(101) LaRu2Ge2 surface (I4/mmm, no. 139), terminated by a half layer of La, with Ru beneath / r2SCAN meta-GGA / γ_surf: 1.93 J/m^2
(100) SrFe3O(PO4)3 surface (P21/m, no. 11), O-terminated, with 2 O beneath, from the bulk band edges / HSE06 hybrid DFT / ionization potential: 8.48 eV
NaTa3O8 (Ibam), F on O's site, site 8j at 0.01 0.83 0, in the growth that favours it most / r2SCAN with HSE06 band edges (remark: further charges may be stable) / defect formation energy at mid-gap: -1.31 eV
(101) Pt4Zn3Al surface (I4/mmm, no. 139), terminated by a half layer of Pt, with Zn and Pt beneath and, on the other side, terminated by a half layer of Pt, with Zn, Pt and Al beneath / r2SCAN meta-GGA / surface energy γ̄ (mean of top and bottom surfaces): 1.84 J/m^2 / half the trace of the mean surface stress tensor (tensile positive): 2.7 N/m
(010) SrSiN2 surface (P21/c, no. 14), Sr-terminated, with N beneath / r2SCAN meta-GGA / position of filled surface states above the valence band edge: 0.13 eV / energy separation of unfilled surface states below the conduction-band bottom: 0.70 eV / mean of the two principal surface stresses (tension positive): 0.4 N/m
HfZrO4 (Pc), Al on Zr's site next to La on Hf's site, an ordered alloy / r2SCAN meta-GGA (remark: the host may rearrange around Al_Zr–La_Hf(+2); the host may rearrange around Al_Zr(+1); the host may rearrange around La_Hf(+1)) / association energy ((Al(Zr)–La(Hf))^•• formed from Al(Zr)^• + La(Hf)^•, positive if bound): 0.91 eV
MgAl2SiN4 (I-42m, no. 121), beryllium on the aluminum site / r2SCAN with HSE06 band edges (remark: further charges may be stable) / no-phonon line energy for electron trapping by the defect in charge state 0: 3.26 eV / Franck–Condon relaxation energy on electron trapping by the 0 charge state: 0.75 eV / mean phonon energy of the q → q − 1 electron-capture transition with q = 0: 83 meV / lower bound on the HR factor for electron capture at charge 0: 9.0 / classical barrier for electron capture by multiphonon emission at a center of charge 0: 2.12 eV / PL peak position for radiative electron capture by the 0 charge state: 2.52 eV
BaSiN2 (Cmce, no. 64), nitrogen vacancy, Wyckoff site 8f, x = 0, y = 0.1, z = 0.42 / r2SCAN with HSE06 band edges / transition level ε(3+/2+) measured from the VBM: 0.22 eV / transition level ε(3+/2+) measured down from the CBM: 3.90 eV / transition level ε(2+/+) measured from the VBM: 0.63 eV / transition level ε(2+/+) measured down from the CBM: 3.49 eV / transition level ε(+/0) measured from the VBM: 2.99 eV / transition level ε(+/0) measured down from the CBM: 1.13 eV